Within r²SCAN, an O atom (bonded to 2 In and 2 Zn; 3.43 Å from the defect) at interstitial H (charge +1; as a hydroxyl; nearest metals Zn at 2.3 Å, Zn at 2.4 Å, Zn at 2.5 Å, Zn at 2.8 Å and In at 3.3 Å) in amorphous oxide of In and Zn in the atomic ratio 1:3 (remark: not checked against measurements; a learned potential made the glass; includes a lasting rearrangement of the glass; without the cell's charged background, about 0.2 eV higher per unit of positive charge; with the core hole its sign may differ) is found to have an initial-state contribution to the O 1s binding energy shift from the average over O atoms in the defect-free film of 0.41 eV and an initial-state ΔBE(O 1s) vs. the same atom without the defect of 0.35 eV.

one Ti atom on free-standing monolayer 1H-MoTe2 with one Te vacancy in the upper face (where it lands from above) was studied in r²SCAN+rVV10, where its Bader charge on the Ti atom equals 1.06 e, its m_Hirshfeld(Ti) equals 0.00 Bohr magnetons, its N↑ − N↓ equals 0.0 Bohr magnetons and its minimum Ti–Mo distance equals 2.59 Å.

polar orthorhombic (Pca21) HfO2 with Ca on 6.25% of the cation sites and Ta on 12.5% of the cation sites (stress-free, single Hf26Ta4Ca2O64 special quasirandom structure, collective polarization reversal through the nonpolar tetragonal intermediate) was studied in r²SCAN+rVV10, where its average volume per cation in the transition-state structure equals 33.24 Å³ and its computed energy band gap (at the transition state) equals 4.11 eV.

A defect pair of substitutional Si on the Hf site and an O-site vacancy (Si_Hf–V_O) in ferroelectric orthorhombic hafnium oxide (charge -1, spin 1/2, on the O site with 3 Hf at a mean 2.10 Å, about C1 symmetry, nucleus: Hf with 6 O at 2.00 to 2.29 Å, 3.28 Å from the atom with the most spin) was studied in DD-PBE0 on HSE06 geometries (remark: the electron may be partly the host's own; the isotropic part lacks core polarization), where its ¹⁷⁷Hf isotropic hyperfine parameter a_iso equals 40.2 MHz and its ¹⁷⁷Hf anisotropic hyperfine parameter b (A∥ = a + 2b) equals 3.82 MHz.

one Nb atom filling a single Ti vacancy 5.1 Å beneath the Si/Ti-terminated (210) facet of TiSi (lattice parameters b < c < a) was studied in rev-vdW-DF2, where its h_Nb above the clean-surface top atomic plane equals -5.13 Å, its Δr(Nb) relative to the lattice site equals 0.01 Å, its nearest Nb–Si separation equals 2.57 Å, its nearest Nb–Ti separation equals 3.19 Å, its Nb Bader charge equals 0.72 e and its maximum relaxation distance of any host atom equals 0.03 Å.

Within rev-vdW-DF2, an ordered monolayer of the alkyne C8H6 (R-C≡CH → RCC* + ½ H2, R = phenyl) on unmodified silver (111) (surface density 3.47 molecules per nm², 1 in each cell) (remark: this kind of calculation missed its lab check) is found to have a height of the monolayer's topmost atom above that of the uncoated surface, excluding hydrogen atoms of 6.0 Å.

An O atom (bonded to 2 In and 1 Ga; to 2 In and 2 Ga without the defect; 2.43 Å from the defect) at interstitial H (charge -1; as H on metal; nearest metals In at 1.7 Å, In at 2.1 Å, In at 2.9 Å, Ga at 3.0 Å and In at 3.6 Å) in amorphous In-Ga oxide (In:Ga = 3:1) was studied in HSE06 on r²SCAN geometries (remark: such values missed their lab check; a learned potential made the glass; usually not the lowest form at this charge; includes a lasting rearrangement of the glass), where its oxygen-17 quadrupolar coupling C_Q equals 4.50 MHz.

Within LDA, an antiparallel bilayer of Bi2Se3 sliding from AbCaB CbAcB to AbCaB AcBaC stacking (stacking notation starts at the bottom, capitals mark anions) (remark: the same calculation in r2SCAN+rVV10 missed its lab check) is found to have a width of a shear stacking boundary according to the Frenkel-Kontorova model of 3.01 nm.

Within optB88-vdW//rev-vdW-DF2, SiH3N(CH3)2/ScSi(010) (Sc/Si-terminated, axis convention c < a < b) (remark: the same calculation in rev-vdW-DF2 missed its lab check; some starts fell apart, so it may be short-lived) is found to have an E_ads (negative if bound) of -1.73 eV and a ΔE_form (ref. CH4(g), NH3(g), SiH4(g), H2(g)) of -0.16 eV.

Au solute in hexagonal titanium diboride (TiB2) (P6/mmm) (Δμi ≤ 0 and vacancy E_f ≥ 0 as the only bounds on the rich limits, no limits from other compounds) was studied in RPBE on r²SCAN geometries (remark: not checked against measurements; may not be converged with the cell's size; this route is in doubt), where its activation energy for interstitial diffusion at equilibrium under Ti-rich conditions, referenced to the most stable site equals 8.64 eV and its activation energy for interstitial diffusion at equilibrium under B-rich conditions, referenced to the most stable site equals 9.62 eV.

A C atom (bonded to O and 3 C) of intact adsorbed tBuOH on Cu(111) (clean surface) (areal coverage of 1.14 per square nanometer) was studied in r²SCAN ΔSCF on r²SCAN+rVV10 geometries (remark: not checked against measurements; the hole is probably overscreened in this small cell), where its core-level C 1s binding-energy shift (relative to C bonded to O and 3 C in gaseous tBuOH, after adding the adsorbate-free surface's work function) equals -0.42 eV and its final-state (screening) part of the C 1s shift (relative to C bonded to O and 3 C in gaseous tBuOH, after adding the adsorbate-free surface's work function) equals -1.91 eV.

Within rev-vdW-DF2, subsurface interstitial Si under the N-terminated ε-TaN(10-11) surface (1.2 Si atoms/nm², most stable site 2.15 to 4.3 Å deep) (remark: a host atom moved far off its site; metastable, as a structure with a displaced host atom lies over 1 eV lower) is found to have a h_Si above the clean-surface top atomic plane of -4.19 Å, a nearest Si–N separation of 1.72 Å, a nearest Si–Ta separation of 2.31 Å and a Si Bader charge of 0.48 e.

the reaction CoCp(CO)2* → CoCp(CO)* + CO* on Co/Si-terminated CoSi(100) precovered with 2.6 N(CH3)2 per nm² (A = 1.56 nm²) was studied in harmonic transition-state theory on r²SCAN+rVV10//rev-vdW-DF2 (remark: the same calculation in rev-vdW-DF2 missed its lab check on clean surfaces' barriers; no saddle, as the path falls straight to the products; the slab's lower magnetic state isn't used; may be too fast, as any rise to the separated fragments isn't counted), where its log10 γ (reaction probability per gas-phase collision with the surface, no blocking by the layer, 300 °C) equals 0.0.

Within harmonic transition-state theory on rev-vdW-DF2, the reaction Al(N(CH3)2)(C2H5)2* → Al(C2H5)2* + N(CH3)2* on Al-terminated D023-ZrAl3(110) (remark: this method missed its lab check on barriers; a stray imaginary mode, so a lower structure may lie near; a reactant or product has no intact minimum; further bonds break past the saddle) is found to have a log10 of the rate constant of the forward reaction in s⁻¹ at 200 °C of 7.7, a log10 of the rate constant of the forward reaction in s⁻¹ at 300 °C of 8.8, a log10 of the rate constant of the forward reaction in s⁻¹ at 400 °C of 9.6 and a log10 of the probability of reaction per surface impingement from the gas at 300 °C of 0.0.

the TiSi2(131) surface step SiH2CH3(ad) → SiHCH3(ad) + H(ad) (Strukturbericht C54, Si/Ti-terminated, cell edges a < b < c) was studied in RPBE//rev-vdW-DF2, where its transition-state energy relative to the adsorbed reactant equals 0.35 eV.

A periodically ordered alloy containing 1 Mg_Ge per 16 Ge lattice sites in germanium (Ge) (Fd-3m) (charge-neutral Ge15Mg cell with F-43m symmetry, under [111] uniaxial tensile stress, remaining stresses zero) was studied in RPBE, where its true stress at 15% elongation equals 8.45 GPa, its true stress at 17.5% elongation equals 8.67 GPa and its true stress at 20% elongation equals 8.41 GPa.